DFT results

Formula & System & Functional & Remark & Zn 2p3/2 binding energy (referenced to the vacuum level of the adsorbate-free surface, calibrated to one measured line) [eV] \\
\hline
hydroxylated wurtzite ZnO(0001) (5.6 bridging OH/nm²) & surface Zn atom (bonded to 4 O, and to F of the adsorbate; 1.0 Å below the adsorbate-free surface's top heavy atom) beside reacted NF3 (split into NO (with O from the slab, on O) and 3 × F (on Zn)), adsorbed at an areal density of 0.92/nm² & r2SCAN ΔSCF on r2SCAN+rVV10 geometries & its lab check passed, but had no case like this; the slab has an unscreened polarization field; the slab's own field lowers the top's lines by roughly 0.2 eV against the substrate's; its calibration, in a metal, may not carry over; other products may be lower & 1024.09 \\